Calculated properties

With HSE06 on r²SCAN geometries, we obtain for a Zn atom (bonded to 4 O; 2.16 Å from the defect) at an O vacancy (charge +2; the missing O was bonded to 2 In and 2 Zn; nearest metals In at 2.0 Å, Zn at 2.2 Å, Zn at 2.3 Å, Ga at 3.4 Å and Ga at 3.8 Å) in amorphous InGaZnO$_4$ with a low mass density of 5.24 g cm⁻³ (remark: such values missed their lab check; a learned potential made the glass; includes a lasting rearrangement of the glass) an electric quadrupole interaction constant C_Q(⁶⁷Zn) of 39.9 MHz.